{"compound": "MoSi3C4", "space_group": "P3m1", "system": "neutral missing Mo atom, 32-site supercell", "method": "GFN1-xTB (tight binding)", "density of electronic states g(E) within roughly 0.4 eV on either side of the Fermi level [states/eV per atom]": 0.320}
{"compound": "Sn6CuAu5", "space_group": "P-3m1", "system": "neutral missing Sn atom (site 1 of 3), 36-site supercell", "method": "RPBE", "density of electronic states g(E) within roughly 0.4 eV on either side of the Fermi level [states/eV per atom]": 0.352}
{"compound": "RuZrO4", "space_group": "I4_1md", "method": "SCAN", "density of electronic states g(E) within roughly 0.4 eV on either side of the Fermi level [states/eV per atom]": 0.495}
{"compound": "ZrTi4N5", "space_group": "C2/m", "method": "r2SCAN+rVV10", "density of electronic states g(E) within roughly 0.4 eV on either side of the Fermi level [states/eV per atom]": 0.408}
{"compound": "TaTiCN", "space_group": "R3m", "method": "PBEsol", "density of electronic states g(E) within roughly 0.4 eV on either side of the Fermi level [states/eV per atom]": 0.324}
{"compound": "Si5C", "space_group": "I-4m2", "system": "neutral Cu interstitial, 30-site supercell", "method": "RPBE", "density of electronic states g(E) within roughly 0.4 eV on either side of the Fermi level [states/eV per atom]": 0.154}
{"compound": "Ni2Co3Si10", "space_group": "C2/m", "method": "LDA", "density of electronic states g(E) within roughly 0.4 eV on either side of the Fermi level [states/eV per atom]": 0.232}
{"compound": "W2Zr2C3", "space_group": "R3m", "method": "r2SCAN+SOC", "density of electronic states g(E) within roughly 0.4 eV on either side of the Fermi level [states/eV per atom]": 0.369}